Calculated properties

Mo [Im-3m], Mn-N pair (Mn on Mo's site and interstitial N), 108-site supercell; PBEsol on rescaled r2SCAN geometries (remark: not checked against measurements; the functionals find different magnetic states; the interaction reaches far, so further shells and periodic images may matter; only an order of magnitude, with no vibrational entropy); common logarithm of the equilibrium pair formation constant at 100 °C (pairs over the product of unbound solutes, each normalised per host atom, at infinite dilution): 13.5; common logarithm of the equilibrium pair formation constant at 400 °C (pairs over the product of unbound solutes, each normalised per host atom, at infinite dilution): 7.6
orthorhombic NiSi [Pnma], As_Si–C_Ni pair with C off-center, structure type: MnP, supercell size: 96 sites; RPBE on rescaled r2SCAN geometries (remark: not checked against measurements; may include binding to the vacancy beside C; the interaction reaches far, so further shells and periodic images may matter; only an order of magnitude, with no vibrational entropy); common logarithm of the equilibrium pair formation constant at 100 °C (pairs over the product of unbound solutes, each normalised per host atom, at infinite dilution): 3.8; common logarithm of the equilibrium pair formation constant at 400 °C (pairs over the product of unbound solutes, each normalised per host atom, at infinite dilution): 2.4